Simulation summary

1. HfN (Fm-3m), P migration by the interstitial mechanism, at rest P takes a site of N and pushes that atom out, under 1 bar of P2, as if the solution stayed dilute and no compound formed: r2SCAN+rVV10 + harmonic transition-state theory on rescaled r2SCAN geometries and vibrations (remark: not checked against measurements; the small cell strains the interstitial, raising its energy; the small cell strains the saddle, raising its energy) log₁₀ of the permeability Φ (atoms m⁻¹ s⁻¹) at 100 °C -96.1, log₁₀ of the permeability Φ (atoms m⁻¹ s⁻¹) at 400 °C -45.3, log₁₀ of the permeability Φ (atoms m⁻¹ s⁻¹) at 800 °C -21.6
2. zirconium diboride (P6/mmm), C diffusing interstitially, on the way C takes a site of B and pushes that atom out, in the fastest direction, within the (001) plane, under 1 bar each of CH4 and H2, as if the solution stayed dilute and no compound formed: r2SCAN+rVV10 + harmonic transition-state theory on rescaled r2SCAN geometries and vibrations (remark: not checked against measurements) log₁₀ of the permeability Φ (atoms m⁻¹ s⁻¹) at 100 °C -62.4, log₁₀ of the permeability Φ (atoms m⁻¹ s⁻¹) at 400 °C -22.1, log₁₀ of the permeability Φ (atoms m⁻¹ s⁻¹) at 800 °C -3.1
3. Ni (Fm-3m), I migration by the interstitial mechanism, ferromagnetic, at rest I takes a site of Ni and pushes that atom out, under 1 bar of I2, as if the solution stayed dilute and no compound formed: RPBE + harmonic transition-state theory (remark: not checked against measurements; the lowest interstitial has a host atom off its site, which may take a high barrier to reach; in the undisturbed crystal it would dissolve less, bind to vacancies more strongly and perhaps move faster; the small cell strains the interstitial, raising its energy; the small cell strains the saddle, raising its energy) log₁₀ of the permeability Φ (atoms m⁻¹ s⁻¹) at 100 °C -83.5, log₁₀ of the permeability Φ (atoms m⁻¹ s⁻¹) at 400 °C -38.3, log₁₀ of the permeability Φ (atoms m⁻¹ s⁻¹) at 800 °C -17.3
4. iron (Im-3m), Cl diffusing interstitially, ferromagnetic, under 1 bar of Cl2, as if the solution stayed dilute and no compound formed: PBEsol + harmonic transition-state theory on rescaled RPBE geometries and vibrations (remark: not checked against measurements; the small cell strains the interstitial, raising its energy; the small cell strains the saddle, raising its energy) log₁₀ of the permeability Φ (atoms m⁻¹ s⁻¹) at 100 °C -46.2, log₁₀ of the permeability Φ (atoms m⁻¹ s⁻¹) at 400 °C -17.8, log₁₀ of the permeability Φ (atoms m⁻¹ s⁻¹) at 800 °C -4.5
5. tungsten (Pm-3n), Cl diffusing interstitially, under 1 bar of Cl2, as if the solution stayed dilute and no compound formed: RPBE + harmonic transition-state theory on rescaled r2SCAN geometries and vibrations (remark: not checked against measurements) log₁₀ of the permeability Φ (atoms m⁻¹ s⁻¹) at 100 °C -82.9, log₁₀ of the permeability Φ (atoms m⁻¹ s⁻¹) at 400 °C -38.1, log₁₀ of the permeability Φ (atoms m⁻¹ s⁻¹) at 800 °C -17.3
6. Al1 N1 Ti2 (P63/mmc), C diffusing interstitially, at rest C takes a site of N and pushes that atom out, in the fastest direction, within the (001) plane, under 1 bar each of CH4 and H2, as if the solution stayed dilute and no compound formed: RPBE + harmonic transition-state theory on rescaled r2SCAN geometries and vibrations (remark: not checked against measurements; the lowest interstitial has a host atom off its site, which may take a high barrier to reach; in the undisturbed crystal it would dissolve less, bind to vacancies more strongly and perhaps move faster; reaching this path from the most stable site may cost more) log₁₀ of the permeability Φ (atoms m⁻¹ s⁻¹) at 100 °C -17.7, log₁₀ of the permeability Φ (atoms m⁻¹ s⁻¹) at 400 °C 2.4
7. tungsten semicarbide (P-31m), Cl diffusing interstitially, in the fastest direction, within the (001) plane, under 1 bar each of HCl and H2, as if the solution stayed dilute and no compound formed: RPBE + harmonic transition-state theory on rescaled r2SCAN geometries and vibrations (remark: not checked against measurements; reaching this path from the most stable site may cost more) log₁₀ of the permeability Φ (atoms m⁻¹ s⁻¹) at 100 °C -87.8, log₁₀ of the permeability Φ (atoms m⁻¹ s⁻¹) at 400 °C -41.3, log₁₀ of the permeability Φ (atoms m⁻¹ s⁻¹) at 800 °C -19.7
8. cobalt monosilicide (P213), P diffusing interstitially, at rest P takes a site of Si and pushes that atom out, under 1 bar of P2, as if the solution stayed dilute and no compound formed: RPBE + harmonic transition-state theory on rescaled r2SCAN geometries and vibrations (remark: not checked against measurements; one hop wasn't confirmed by a DFT saddle, so a barrier may be higher; reaching this path from the most stable site may cost more) log₁₀ of the permeability Φ (atoms m⁻¹ s⁻¹) at 100 °C -54.7, log₁₀ of the permeability Φ (atoms m⁻¹ s⁻¹) at 400 °C -22.7, log₁₀ of the permeability Φ (atoms m⁻¹ s⁻¹) at 800 °C -7.7